NiCuAg (space group Imma), at a pressure of 4.5 GPa / v2-sregTM / density of states N(E) averaged over approximately EF ± 0.2 eV: 0.695 states/eV per atom
Pd6Cu2B (space group Fm-3m) / DFT (PBEsol) (remark: without LO-TO splitting) / highest Γ-point phonon frequency: 615 cm-1
TaTiSi4 (space group P2/c), -0.75% (100) biaxial strain / PET-OMat-S (machine-learned potential) / volume per atom: 14.3 A^3/atom
LiCdInTe2Se (space group P1), P1 atomic arrangement with 56% mixed pairs / vdW-DF-cx (remark: doubtful: it includes the strain energy of another functional's geometry) / relative energy E_rel (reference: Cm ordering): 13.65 meV per atom
W3GaC2 (space group P6_3/mmc) / HSE06 hybrid DFT / volume per atom: 12.3 A^3/atom
MgScNO (space group Pbcm), at a pressure of 1.5 GPa / r2SCAN meta-GGA / electron band mass: 0.67 m0
InAl4PSb4 (space group I-4), at a pressure of 1 GPa / DFT (PBEsol) / Debye temperature (elastic): 283.0 K
LiBa4Bi3O12 (space group Im-3m) / r2SCAN meta-GGA / volume per atom: 15.4 A^3/atom